formula; system; theory; result
second transition state in the aqueous oxidation of the Ge-Si bond of Ge(SiH3)(OH)2-SiH3 (a cluster model of SiGe) by HO2⁻; "2 further explicit waters, etchant at 1 mol/L, multistep oxidation; at this point: Si-O forms and Ge-O breaks"; ωB97M-V/SMD//B3LYP-D4; "Wiberg bond order (WBO) of the germanium–silicon bond to the leaving group 0.94; IAO partial charge of the central Ge 0.84 e; partial charge on the leaving silicon from intrinsic atomic orbital analysis 0.47 e"
1st TS of Ge-Si scission in SiGe wet etching (etchant HCl, water solvent, cluster model Ge(SiH3)(OH)2-SiH3); "3 further explicit waters, etchant at 1 mol/L, its parts already together, direct path with no adduct; at this point: Ge-Cl forms and Ge-Si breaks"; ωB97M-V/SMD//B3LYP-D4; "Wiberg bond order (WBO) of the germanium–silicon bond to the leaving group 0.08; IAO partial charge of the central Ge 1.11 e; partial charge on the leaving silicon from intrinsic atomic orbital analysis -0.26 e; Wiberg bond order (WBO) of the forming germanium–chlorine bond 0.84"
second transition state for cleavage of the Ge–Si bond in the SiGe cluster model Ge(SiH3)(OH)2-SiH3 by HF2⁻ in water; "no further explicit waters, etchant at 1 mol/L, associative path; at this point: Ge-Si breaks"; ωB97M-V/SMD//B3LYP-D4; "Wiberg bond order (WBO) of the germanium–silicon bond to the leaving group 0.06; IAO partial charge of the central Ge 1.37 e; partial charge on the leaving silicon from intrinsic atomic orbital analysis -0.28 e"
transition state in the aqueous oxidation of the Ge-Si bond of GeH(GeH3)2-SiH3 (a cluster model of SiGe) by peracetic acid; "3 further explicit waters, etchant at 1 mol/L, one-step oxidation; at this point: Ge-O forms, Si-O forms, Ge-Si breaks, O-O breaks and 4 H transfers"; ωB97M-V/SMD//B3LYP-D4; "Wiberg bond order (WBO) of the germanium–silicon bond to the leaving group 0.74; IAO partial charge of the central Ge -0.06 e; partial charge on the leaving silicon from intrinsic atomic orbital analysis 0.67 e; Wiberg bond order (WBO) of the forming germanium–oxygen bond 0.14"
second transition state in the aqueous oxidation of the Ge-Si bond of GeH(SiH3)(OH)-SiH3 (a cluster model of SiGe) by H2O2; "3 further explicit waters, etchant at 1 mol/L, multistep oxidation; at this point: Ge-Si breaks"; ωB97M-V/SMD//B3LYP-D4; "Wiberg bond order (WBO) of the germanium–silicon bond to the leaving group 0.57; IAO partial charge of the central Ge 0.24 e; partial charge on the leaving silicon from intrinsic atomic orbital analysis 0.77 e"
the second transition state in the aqueous cleavage of the Ge-Si bond of GeHF2-SiH3 (a cluster model of SiGe) by HF2⁻; "3 further explicit waters, etchant at 1 mol/L, associative path; at this point: Ge-F forms and 2 H transfers"; ωB97M-V/SMD//B3LYP-D4; "Wiberg bond order (WBO) of the germanium–silicon bond to the leaving group 0.92; IAO partial charge of the central Ge 1.14 e; partial charge on the leaving silicon from intrinsic atomic orbital analysis 0.41 e; Wiberg bond order (WBO) of the forming germanium–fluorine bond 0.19"
the transition state in the aqueous cleavage of the Ge-Si bond of Ge(SiH3)2(OH)-SiH3 (a cluster model of SiGe) by water; "3 further explicit waters, in pure water, direct path with no adduct; at this point: Ge-O forms, Ge-Si breaks and H transfer"; ωB97M-V/SMD//B3LYP-D4; "Wiberg bond order (WBO) of the germanium–silicon bond to the leaving group 0.12; IAO partial charge of the central Ge 0.78 e; partial charge on the leaving silicon from intrinsic atomic orbital analysis -0.23 e; Wiberg bond order (WBO) of the forming germanium–oxygen bond 0.54"
the third transition state in the aqueous oxidation of the Ge-Si bond of Ge(OSiH3)3-SiH3 (a cluster model of SiGe under its native oxide) by HO2⁻; "3 further explicit waters, etchant at 1 mol/L, multistep oxidation; at this point: Ge-Si breaks"; ωB97M-V/SMD//B3LYP-D4; "Wiberg bond order (WBO) of the germanium–silicon bond to the leaving group 0.64; IAO partial charge of the central Ge 1.12 e; partial charge on the leaving silicon from intrinsic atomic orbital analysis 0.69 e"